Calculated properties

RuAlGa [Fdd2] / TM / energy of mixing ΔE_mix (reference states: RuAl2 and RuGa2, both in space group Fddd) -16.86 meV per atom